With HSE06-D3(BJ)//r2SCAN+rVV10, we obtain for the reaction [C8H17S]* + HfCp(NMe2)3 → NMe2* + [C8H17S]Hf(C5H5)(NMe2)2 (HfCp(NMe2)3 = (cyclopentadienyl)tris(dimethylamido)hafnium) at a full inhibitor layer of 1-octanethiol (bound by OctSH + OH* → C8H17S* + H2O; 4.2 per nm²), less one molecule per cell, on amorphous HfO₂ with 6.7 OH per 100 Å² of surface (simulation cell cross-section 1.19 nm²) (remark: not checked against measurements; one patch of a glass that a learned potential made) a reaction energy with the products still adsorbed, referenced to the separated reactants of -0.47 eV.